## OH-terminated α-cristobalite SiO₂(101), 4.9 single SiOH/nm², reaction O-SiH3* + H2O + H2O → O-SiH2(OH)* + H2 + H2O (co-reactant's ligand exchange; following O-H* + SiH3(NiPr2) → O-SiH3* + HNiPr2; the grafted Si is bonded to one O of the surface), 1.63 nm² cell
r2SCAN+rVV10 results
remark: this method missed its lab check on barriers; a higher saddle may lie on the way
E_a from the adsorbed state: 1.27 eV
TS energy vs. separated reactants: -0.17 eV
reverse activation energy from the adsorbed products: 1.65 eV

## surface decomposition of H₂O* to OH* + H* on the Si termination of NiSi₂(111)
RPBE//rev-vdW-DF2 results
remark: not checked against measurements
reaction energy at infinite separation of the adsorbed species: -1.13 eV

## Cu/Pd(110) (single adatom)
transition-state theory on r2SCAN+rVV10 with PBEsol's prefactor results
remark: this method missed its lab check on barriers; the slab's magnetism may be an artefact; the prefactor is assumed, and may be tenfold off
exchange frequency per pathway with a surface atom at 25 °C: 2200 s⁻¹
exchange frequency per pathway with a surface atom at 100 °C: 150000 s⁻¹
exchange frequency per pathway with a surface atom at 250 °C: 1.8e+07 s⁻¹
exchange frequency per pathway with a surface atom at 400 °C: 2.5e+08 s⁻¹

## third transition state in the aqueous cleavage of the Si-O bond of Si(OSiH3)2F-OSiH3 (a cluster model of SiO2) by water (helped by F⁻), 3 further explicit waters, etchant at 1 mol/L, associative path; at this point: Si-O breaks and H transfer
ωB97M-V/SMD//B3LYP-D4 results
Wiberg bond index of the Si–O bond to the leaving group: 0.37
central Si atomic charge (IAO): 1.91 e
IAO-derived partial atomic charge on the O being displaced: -0.90 e

## hexagonal osmium (Os) (P6₃/mmc), freestanding 1.1 nm (112̄0) film, 8 atomic layers
DFT (r2SCAN) results
remark: the relaxation wasn't fully converged; magnetic here, unlike the bulk, perhaps spuriously; functionals differ widely on its moments
Fermi-level DOS per atom: 0.931 states/(eV atom)

## glassy InGaZnO₄, O atom (bonded to 1 In, 1 Ga and 1 Zn at 1.89 to 2.07 Å), defect-free, quenched sample 6
DFT (r2SCAN) results
remark: such values missed their lab check; a learned potential made the glass
¹⁷O NMR quadrupolar coupling parameter C_Q: 4.94 MHz
η (EFG): 0.55

## Rh_2 supported on CH₃-passivated Si(111), every top-layer Si atom capped by a single CH₃, lowest form found, unreacted with the surface
rev-vdW-DF2 results
remark: the same calculation in r2SCAN+rVV10 missed its lab check; may include a change of the surface itself; rests on an intact structure that is metastable against reacting with the surface
E_f/atom, referenced to the bulk metal: 3.62 eV
E_b = (E_slab + n E_atom − E_cluster/slab)/n: 2.49 eV

## orthorhombic Hf₀.₅Zr₀.₅O₂ (space group Pbca, antipolar), clamped to the polar phase's (001) plane at 0% biaxial strain, in its own lowest orientation, one quasi-random Hf16Zr16O64 cell
DFT-LDA results
remark: not checked against measurements
pseudocubic short-axis length: 4.973 Å
intermediate axis length of the pseudocubic unit cell: 4.997 Å
longest pseudocubic lattice parameter: 5.198 Å

## CH₃CHI(ads) on Ru(0001)
optB88-vdW//rev-vdW-DF2 results
remark: the same calculation in rev-vdW-DF2 missed its lab check
formation energy relative to CH₄(g), HI(g) and H₂(g): 2.00 eV

## gaseous GeH3(OSiMe3)⁺, doublet, cation of: (trimethylsiloxy)germane
ωB97X-D3(BJ) results
ZPE: 3.738 eV

## CCO* → CO* + C* on Co(0001)
harmonic transition-state theory on optB88-vdW//rev-vdW-DF2 results
remark: the same calculation in rev-vdW-DF2 missed its lab check on barriers
log10 of the forward rate constant in s⁻¹ at 200 °C: 5.4
log10 of the forward rate constant in s⁻¹ at 300 °C: 6.6
log10 of the forward rate constant in s⁻¹ at 400 °C: 7.5
log10(k_rev/s⁻¹) at 300 °C, per site at unit coverages: 5.2

## orthorhombic disilicon dinitride oxide (Si₂ON₂) (Cmc2₁), sodium-for-silicon substitution
DFT (r2SCAN) results
remark: this charge state isn't settled
Q_Bader(Na), q = +3: 0.89 e
Q_Bader(Na), q = +1: 0.87 e
Q_Bader(Na), q = -3: 0.83 e

## the aqueous cleavage of the Si-N bond of Si(CH3)2(NH2)-NHSiH3 (a cluster model of SiCN) by acid hydrolysis with H3O⁺, 3 further explicit waters, etchant at 1 mol/L, an alternative to the lowest path found, associative path
ωB97M-V/C-PCM//B3LYP-D4 results
remark: this method missed its lab check; ωB97M-V's Si-N barriers are far below those from measured etch rates
activation free energy at 25 °C (largest rise from the reactants or any earlier minimum): 63.7 kJ mol⁻¹

## electron-induced loss of a singly charged hydrogen cation from gas-phase HCOOH leaving neutral HOCO and 2 free electrons, parent molecule: formic acid
CCSD(T)//ωB97X-D3(BJ) results
thermodynamic threshold (T = 0 K): 17.85 eV

## Cu (Fm-3m), Cr on Cu's site at the top of the slip by 1/2[1-10] on (110)
RPBE on r2SCAN geometries results
remark: not checked against measurements
ΔE_seg (site adjacent to the fault plane, nearest position, negative = segregation favored): 0.066 eV
E_seg at the most stable site near the fault, negative for binding: -0.036 eV

## freestanding HfO₂ membrane with (010) faces and 6 cation layers, derived from the polar oIII polymorph (Pca2_1), polar axis c, at +1.5% biaxial strain, bare
one-shot HSE06 on r2SCAN+rVV10 orbitals and geometries results
remark: this method missed its lab check; it may have no barrier to the lower form; only metastable; the k-mesh can miss a band edge
ionization energy from the bulk VBM averaged over both surfaces: 8.71 eV

## bare RuAl(110), surface Al atom (bonded to 6 Ru and 2 Al, and to O of the adsorbate; 0.1 Å above the adsorbate-free surface's top heavy atom) beside intact adsorbed HCOOH, coverage 1.00 per nm²
r2SCAN ΔSCF on r2SCAN+rVV10 geometries results
remark: its lab check passed, but had no case like this; its calibration, in a metal, may not carry over; at best metastable, as a reacted form is lower
Al 2p3/2 core-level binding energy (CLBE, Fermi-level reference, aligned to one measured peak): 72.29 eV

## cubic diamond (carbon), substitutional tellurium, charge -1, 1 unpaired electron, Te relaxed off the site, no free-carrier scattering, 1e20 defects/cm³
HSE06 (partly with r2SCAN force constants) + T-matrix and Boltzmann transport results
remark: the same calculation in r2SCAN missed its lab check on dopants that give free carriers; leaves out scattering by the defect's spin or reorientation; from a small supercell, whose images affect the defect strongly
lattice thermal conductivity reduction at 300 K: 86 %
extra thermal resistivity at T = 300 K: 2.4 m K/kW

## SiCl₃CH₂CHCH₂_ad → SiCl₂CH₂CHCH₂_ad + Cl_ad on δ-Ni₂Si (100) (Ni-terminated, axes b < a < c)
r2SCAN+rVV10//rev-vdW-DF2 results
remark: not checked against measurements
reaction energy at infinite separation of the adsorbed species: -1.32 eV

## A15 V3As (Pm-3n), r2SCAN structure
LAK + Boltzmann transport with a constant relaxation time results
remark: the same calculation in r2SCAN missed its lab check on Hall coefficients for a constant mean free path
weak-field ordinary Hall coefficient at 295 K: 7.99 ×10⁻¹⁰ m³/C

## V_O+2H near the interface of a-SiO₂ on a-InGaZnO₄ (model 2), 0.5 Å into the amorphous InGaZnO4 from interface 2
hybrid DFT (HSE06) results
remark: one site in one model; the defect moves or rebonds away from this site; a lower structure may be missing; the passivant doesn't stay bonded at the defect; a nearby site is lower; a lower state of another sort isn't counted; includes a wider rearrangement of the stack; an unsure charge correction; not checked against measurements
binding energy against dissociation into 2 free H atoms (positive = bound), at E_F = E_V of amorphous InGaZnO₄: 9.71 eV
binding energy of 2 H relative to free atoms (positive = bound), with the Fermi level at midgap of amorphous InGaZnO₄: 7.08 eV

## tetragonal ZrO₂:Ge (P42/nmc, Ge at 6.25% of cations), stress-free, one quasi-random Zr30Ge2O64 cell
HSE06 on r2SCAN+rVV10 geometries results
remark: the same calculation in r2SCAN+rVV10 missed its lab check
relative energy with respect to the ferroelectric Pca2_1 phase: -13.5 meV per formula unit

## CH3C(CH)N adsorbed on Ni(111)
rev-vdW-DF2 results
remark: this method missed its lab check
formation energy relative to CH₄(g), NH₃(g) and H₂(g): 2.92 eV

## orthorhombic iridium monosilicide (IrSi) (Pnma), bound C–vacancy pair, with the vacancy on the Ir site,, C next to 3 Si and 1 Ir, including the vacancy's formation, C taken from CH4 with release of H2, removed Ir referred to the pure element
PBEsol on rescaled r2SCAN geometries results
remark: not checked against measurements
solution energy without ZPE correction: 5.15 eV
solution energy including r2SCAN zero-point energy: 4.61 eV